Q: What does PBEsol give for the sodium copper sulfide Na3Cu4S4 (Pbam) (r²SCAN geometry, c < a < b setting)?
A: The specific Sharvin conductance, (111) plane is 0.316 ×10¹⁵ S/m².

Task: estimate the HSE06 result for near-interfacial O_i defect in an a-Al2O3/a-InGaZn4O7 stack (7.0 Å into the amorphous InGaZn4O7 from interface 2, bonded to 1 In + 3 Zn at charge +2, bonded to 1 Ga + 2 In + 1 Zn at charge -2) (remark: one site in one model; the glass itself may hold the carrier; the defect moves or rebonds away from this site; this method missed its lab check).
Answer: (+2/+1) charge transition level above the VBM of amorphous InGaZn4O7 0.75 eV, depth of the (+2/+1) defect level below the conduction band edge of amorphous InGaZn4O7 1.72 eV, (+2/+1) charge transition level above the VBM of amorphous Al2O3 1.05 eV, depth of the (+2/+1) defect level below the conduction band edge of amorphous Al2O3 4.39 eV, (+1/0) charge transition level above the VBM of amorphous InGaZn4O7 0.92 eV and depth of the (+1/0) defect level below the conduction band edge of amorphous InGaZn4O7 1.55 eV